Calculated properties

PBEsol on HSE06 geometries predicts that Fe at a substitutional site (FeSi) in Si (silicon) (charge +1, spin 3/2, about Cs symmetry, nucleus: Si with 4 Si at 2.36 to 2.37 Å, 5.98 Å from the atom with the most spin, mean of 2 alike) (remark: not fully relaxed; another electronic state than HSE06's; may be spin-contaminated; not a gapped ground state in this method; sensitive to the k-mesh; the isotropic part lacks core polarization) has an isotropic ²⁹Si hyperfine coupling a of -0.92 MHz and an axial ²⁹Si hyperfine coupling b (A∥ = a + 2b) of 0.24 MHz.